First-principles data

Crystal  System  Method  Remark  Elastic constant C44 [GPa]  Elastic constant C55 [GPa]  Elastic constant C66 [GPa]
Pca2₁ HfO2 with La on 12.5% and Ta on 12.5% of the cation sites  stress-free, one quasi-random Hf24La4Ta4O64 cell, single domain, axis 1 the long one and 3 along the polarization as counted from fluorite  DFT (PBEsol)  not checked against measurements; the polar phase is strongly distorted  69  32  75
nitrogen-doped polar orthorhombic ZrO2 (space group Pca2_1), N on 3.12% of anion sites, compensating V_O on 1.56% of O sites  (001) film at +2% biaxial strain, Zr32O61N2 cell, single domain, axis 1 the long one and 3 along the polarization as counted from fluorite  DFT (PBEsol)  not checked against measurements  74  65  91